Simulation summary

Task: estimate the HSE result for a Fe$_{\mathrm{Zn}}$ center (site 3 of 4) in Zn$_{6}$SSe$_{5}$ [Pmm2, #25] (sublattice concentration 1/24).
Answer: substitution energy E$_{sub}$ 0.44 eV

Task: estimate the HSE result for Sb substituting for Sn (next to 2 Ge and 2 Sn) in Si2GeSn [Pmm2] (1 in 8).
Answer: substitution energy E$_{sub}$ 0.54 eV

Q: What does vdW-DF2 give for a Bi$_{\mathrm{Cd}}$ center in Yb$_{2}$CdS$_{4}$ [I4$_{1}$/amd, #141] (sublattice concentration 1/4)?
A: The substitution energy E$_{sub}$ is 1.94 eV.

Q: What does optB88-vdW give for a Zn$_{\mathrm{Cu}}$ center in Ba$_{2}$Cu$_{2}$Cd$_{2}$S$_{5}$ [C2/m, #12] (sublattice concentration 1/6) (remark: doubtful: it includes the strain energy of another functional's geometry)?
A: The substitution energy E$_{sub}$ is 0.30 eV.